DFT results

hexagonal gallium nitride, phosphorus substituting for nitrogen neighboring manganese substituting for gallium, charge +1, Cs but nearly C3v symmetry, local vibrational mode: the 3rd highest of 3, in a phonon gap by r2SCAN meta-GGA => fractional contribution of the defect's phosphorus atom to the kinetic energy of the mode 0.75, fraction of the mode's kinetic energy on a Ga atom 2.25 Å from the defect's P atom 0.14, fraction of the mode's kinetic energy on a Ga atom 2.24 Å from the defect's P atom 0.06, angle between the c axis and the displacement of the defect P atom 88 °